## 180° domain wall of (010) orientation in ZrO₂ in its polar orthorhombic Pca2_1 structure, tetragonal pattern unchanged, polar layers kept in register, -2% biaxial strain in the plane normal to the polar axis
LDA on r2SCAN+rVV10 geometries results
remark: not checked against measurements
wall energy: 282.2 mJ/m²
barrier for the whole wall to move one step (with oxygen staying in its cation tetrahedron): 12.5 mJ/m²

## 180° domain wall of (110) orientation in HfO₂ in its polar orthorhombic Pca2_1 structure, with the tetragonal pattern reversed and the polar layers shifted by half a cell
r2SCAN results
remark: not checked against measurements
wall energy: 777.5 mJ/m²
barrier for the whole wall to move one step (with oxygen staying in its cation tetrahedron): 133.7 mJ/m²
change in polarization across the wall (with oxygen staying in its cation tetrahedron): 104.2 μC/cm²